Simulation summary

We ran r²SCAN on Ta2Co2AlSb (I-42d) (remark: signs depend on the cell's orientation) and found that its piezoelectric modulus e14 is 0.68 C/m² and its piezoelectric modulus e36 is 0.67 C/m².
We ran r²SCAN on monoclinic gallium sesquisulfide (Cc) (remark: signs depend on the cell's orientation) and found that its piezoelectric modulus e11 is 0.16 C/m², its piezoelectric modulus e12 is 0.07 C/m², its piezoelectric modulus e13 is -0.09 C/m², its piezoelectric modulus e15 is 0.09 C/m², its piezoelectric modulus e24 is 0.13 C/m² and its piezoelectric modulus e26 is 0.02 C/m².
When LiFeP2O7 (lithium iron(III) pyrophosphate) (P21) is calculated with r2SCAN+U and HSE06 (remark: signs depend on the cell's orientation), the piezoelectric modulus e14 is 0.14 C/m², the piezoelectric modulus e16 is 0.17 C/m², the piezoelectric modulus e21 is 0.34 C/m², the piezoelectric modulus e22 is 0.15 C/m², the piezoelectric modulus e23 is 0.23 C/m² and the piezoelectric modulus e25 is -0.01 C/m².
We ran r2SCAN+rVV10 and r2SCAN on ordered Ba3As0.5P1.5 (R3) (remark: signs depend on the cell's orientation) and found that its piezoelectric modulus e11 is -0.02 C/m², its piezoelectric modulus e14 is 0.00 C/m², its piezoelectric modulus e15 is 0.05 C/m², its piezoelectric modulus e22 is 0.00 C/m², its piezoelectric modulus e31 is 0.01 C/m² and its piezoelectric modulus e33 is 0.12 C/m².